Simulation summary

transition-state theory on r²SCAN+rVV10 predicts that bis(ethylcyclopentadienyl)ruthenium adsorbed on a full inhibitor layer of 1,3-diisopropylimidazol-2-ylidene (bound by IiPr → C9H15N2* + ½ H2; 1.7 per nm²), less one molecule per cell, on bare TiN(100) (1.78 nm² cell) (remark: not checked against measurements; its electronic state is in doubt; with estimated vibrations) has an Arrhenius Ea for molecular desorption at 250 °C of 1.07 eV, a log10(ν_des / s⁻¹) for desorption of the intact molecule at 250 °C of 18.2, a decadic logarithm of the molecular desorption rate constant in s⁻¹ at 150 °C of 5.5, a decadic logarithm of the molecular desorption rate constant in s⁻¹ at 250 °C of 7.9 and a decadic logarithm of the molecular desorption rate constant in s⁻¹ at 350 °C of 9.6.
transition-state theory on ωB97M-V//r²SCAN+rVV10 gives Mo(CO)6 adsorbed on a full inhibitor layer of octylphosphonic acid (bound by OctPO3H2 + OH* → PC8H18O3* + H2O; 4.1 per nm²), less one molecule per cell, on amorphous SiO2 with 4.1 OH per nm² (1.45 nm² cell) (remark: not checked against measurements; one patch of a glass that a learned potential made; the reference layer relaxed to a lower form; the slab has a lower form; with estimated vibrations) an Arrhenius Ea for molecular desorption at 250 °C of 0.43 eV, a decadic logarithm of the molecular desorption rate constant in s⁻¹ at 150 °C of 11.3, a decadic logarithm of the molecular desorption rate constant in s⁻¹ at 250 °C of 12.3 and a decadic logarithm of the molecular desorption rate constant in s⁻¹ at 350 °C of 13.0.
transition-state theory on r²SCAN+rVV10 predicts that MoO2Cl2 adsorbed on aminated m-HfO2(001) (3.8 μ-NH2 and 3.8 μ-OH per nm²) (slab cell with a surface area of 1.06 nm²) (remark: not checked against measurements; the slab has a lower form) has an Arrhenius Ea for molecular desorption at 250 °C of 1.81 eV, a log10(ν_des / s⁻¹) for desorption of the intact molecule at 250 °C of 18.0, a decadic logarithm of the molecular desorption rate constant in s⁻¹ at 150 °C of -3.6, a decadic logarithm of the molecular desorption rate constant in s⁻¹ at 250 °C of 0.6, a decadic logarithm of the molecular desorption rate constant in s⁻¹ at 350 °C of 3.3 and a decadic logarithm of the molecular desorption rate constant in s⁻¹ at 450 °C of 5.3.
transition-state theory on optB88-vdW//r²SCAN+rVV10 gives bis(ethylcyclopentadienyl)ruthenium adsorbed on a full inhibitor layer of (dimethylamino)trimethylsilane (bound by SiMe3(NMe2) → SiC3H9* + C2H6N*; 1.1 per nm²) on (2×2)-O/Ru(0001) with 1/4 ML of O at hcp sites (slab cell with a surface area of 1.76 nm²) (remark: not checked against measurements; with estimated vibrations) an Arrhenius Ea for molecular desorption at 250 °C of 1.06 eV, a decadic logarithm of the molecular desorption rate constant in s⁻¹ at 150 °C of 5.6, a decadic logarithm of the molecular desorption rate constant in s⁻¹ at 250 °C of 8.1 and a decadic logarithm of the molecular desorption rate constant in s⁻¹ at 350 °C of 9.7.
transition-state theory on r²SCAN+rVV10 gives tetrakis(dimethylamido)hafnium adsorbed on a full inhibitor layer of (dimethylamino)trimethylsilane (bound by SiMe3(NMe2) → SiC3H9* + C2H6N*; 1.2 per nm²) on W(110), with half a layer of O in threefold hollows (2×1) (1.70 nm² cell) (remark: not checked against measurements; with estimated vibrations) an Arrhenius Ea for molecular desorption at 250 °C of 0.80 eV, a log10(ν_des / s⁻¹) for desorption of the intact molecule at 250 °C of 19.1, a decadic logarithm of the molecular desorption rate constant in s⁻¹ at 150 °C of 9.6, a decadic logarithm of the molecular desorption rate constant in s⁻¹ at 250 °C of 11.4 and a decadic logarithm of the molecular desorption rate constant in s⁻¹ at 350 °C of 12.6.